Computed values

Within r2SCAN+rVV10, P-3m1 La2O3(0001) with a P6/mmm YB2(10-11) overlayer is found to have a shortest interfacial contact distance of 1.51 angstrom and an interface dipole potential step ΔV of 1.11 eV. Cr3Ir on an Al2O3 substrate was studied in DFT (r2SCAN) (remark: a learned potential made the glass; this method failed a lab check: effective work function on HfO₂), where its eWF equals 4.347 eV.